Simulation summary

Ba2HfSe4 (I4/mmm), (100) surface, 12.8 Å film
functional: PET-OMAD-S (machine-learned potential)
surface energy: 0.40 J m-2

(10-10) trigonal RhLiRb2Br6 surface (P-3m1, No. 164), 6.3 Å thick film
functional: r2SCAN
surface energy: 0.12 J m-2